Computed values

r2SCAN on HSE06 geometries run on Ge, hydrogen interstitial defect, at the measured lattice, charge 0, spin 1/2, about D3d symmetry, nucleus: Ge with 4 Ge at 2.45 Å, 4.02 Å from the atom with the most spin, mean of 12 alike (remark: this charge is never the stable one; probably depends on the cell's size) finished: net spin on the atom (in its Voronoi cell) = 0.003 electrons
DD-PBE0 on HSE06 geometries run on monoclinic ZrO2 (space group P2_1/c), defect pair of gallium substituting for zirconium and chlorine substituting for oxygen, charge -1, spin 1/2, on the O site with 3 Zr at a mean 2.09 Å, about C1 symmetry, nucleus: Zr with 7 O at 2.07 to 2.27 Å, 3.18 Å from the atom with the most spin (remark: this charge is never the stable one) finished: net spin on the atom (in its Voronoi cell) = 0.173 electrons
HSE06 run on sapphire (Al2O3), defect pair of fluorine substituting for oxygen and carbon substituting for aluminum, charge +3, spin 1/2, about C1 symmetry, nucleus: F with 2 Al at 1.86 to 1.87 Å, part of the defect, 2.78 Å from the atom with the most spin finished: net spin on the atom (in its Voronoi cell) = -0.001 electrons
HSE06 run on monoclinic HfO2 (space group P2_1/c), defect pair of silicon substituting for hafnium and indium substituting for hafnium, charge 0, spin 1/2, about C1 symmetry, nucleus: Hf with 7 O at 2.02 to 2.33 Å, 3.54 Å from the atom with the most spin (remark: a lower, rearranged state exists) finished: net spin on the atom (in its Voronoi cell) = -0.001 electrons, net d spin on the atom (in its PAW sphere) = -0.001 electrons
r2SCAN on HSE06 geometries run on rutile SnO2 (space group P4_2/mnm), zinc substituting for tin, charge -1, spin 1/2, about Cs symmetry, nucleus: Sn with 6 O at 2.06 to 2.07 Å, 3.72 Å from the atom with the most spin finished: net spin on the atom (in its Voronoi cell) = -0.001 electrons
r2SCAN on HSE06 geometries run on rutile TiO2 (space group P4_2/mnm), defect pair of fluorine substituting for oxygen and fluorine substituting for oxygen, charge 0, spin 1, about C2 symmetry, nucleus: O with 3 Ti at 1.87 to 2.03 Å, 2.03 Å from the atom with the most spin, mean of 2 alike finished: net spin on the atom (in its Voronoi cell) = 0.009 electrons
r2SCAN on HSE06 geometries run on 4H-SiC (space group P6_3mc), defect pair of germanium substituting for silicon and boron substituting for carbon, 4H polytype, charge +1, spin 1, on the hexagonal site of Si and the quasi-cubic site of C, about C1 symmetry, nucleus: Si with 3 C at 1.88 to 1.89 Å and 1 B at 1.93 Å, 1.93 Å from the atom with the most spin (remark: the ground state is unsure) finished: net spin on the atom (in its Voronoi cell) = 0.000 electrons
HSE06 run on diamond cubic Si (space group Fd-3m), Bi on Si's site next to Pt on Si's site, charge 0, spin 1/2, about Cs symmetry, nucleus: Si with 4 Si at 2.34 to 2.36 Å, 3.61 Å from the atom with the most spin, mean of 2 alike (remark: the ground state is unsure) finished: net spin on the atom (in its Voronoi cell) = 0.023 electrons, net s spin on the atom (in its PAW sphere) = 0.002 electrons, net p spin on the atom (in its PAW sphere) = 0.006 electrons, net d spin on the atom (in its PAW sphere) = 0.002 electrons
DD-PBE0 on HSE06 geometries run on hexagonal La2O3 (space group P-3m1), Sb on La's site, charge -1, spin 1/2, about Cs symmetry, nucleus: La with 7 O at 2.34 to 2.77 Å, 4.03 Å from the atom with the most spin, mean of 2 alike (remark: this charge is never the stable one) finished: net spin on the atom (in its Voronoi cell) = 0.007 electrons
PBEsol on HSE06 geometries run on GaP, titanium substituting for gallium, charge -1, spin 1, about Td symmetry, nucleus: Ti with 4 P at 2.45 Å, part of the defect and with the most spin finished: net spin on the atom (in its Voronoi cell) = 1.372 electrons
DD-PBE0 on HSE06 geometries run on ZrSiO4 (space group I41/amd), Al on Si's site next to interstitial H, charge +1, spin 1/2, about C1 symmetry, nucleus: Si with 4 O at 1.62 to 1.63 Å, 3.44 Å from the atom with the most spin finished: net spin on the atom (in its Voronoi cell) = -0.001 electrons
DD-PBE0 on HSE06 geometries run on ordered Hf0.5Zr0.5O2 (space group Pc), defect pair of nitrogen substituting for oxygen and aluminum substituting for hafnium, polar orthorhombic phase, Hf and Zr in alternate (001) planes, charge +1, spin 1/2, on the O site with 2 Hf and 1 Zr at a mean 2.11 Å, about C1 symmetry, nucleus: Hf with 7 O at 2.08 to 2.29 Å, 3.13 Å from the atom with the most spin finished: net spin on the atom (in its Voronoi cell) = 0.008 electrons
HSE06 run on GaN, rhodium interstitial defect, charge 0, spin 1/2, about C1 symmetry, nucleus: Rh with 3 N at 1.92 to 2.29 Å and 5 Ga at 2.21 to 2.62 Å, part of the defect and with the most spin finished: net spin on the atom (in its Voronoi cell) = 0.604 electrons, net s spin on the atom (in its PAW sphere) = 0.003 electrons, net p spin on the atom (in its PAW sphere) = 0.006 electrons, net d spin on the atom (in its PAW sphere) = 0.580 electrons, net f spin on the atom (in its PAW sphere) = 0.001 electrons
HSE06 run on AlN, defect pair of titanium substituting for aluminum and silicon substituting for aluminum, charge 0, spin 1, about C1 symmetry, nucleus: Ti with 4 N at 2.06 to 2.18 Å, part of the defect and with the most spin finished: net spin on the atom (in its Voronoi cell) = 1.597 electrons, net s spin on the atom (in its PAW sphere) = 0.011 electrons, net p spin on the atom (in its PAW sphere) = 0.011 electrons, net d spin on the atom (in its PAW sphere) = 1.462 electrons
DD-PBE0 on HSE06 geometries run on HfSiO4 (space group I41/amd), La on Hf's site, charge +1, spin 1, about C1 symmetry, nucleus: Hf with 8 O at 2.04 to 2.29 Å, 2.08 Å from the atom with the most spin, mean of 2 alike (remark: the defect's images may have set the spin's place) finished: net spin on the atom (in its Voronoi cell) = -0.013 electrons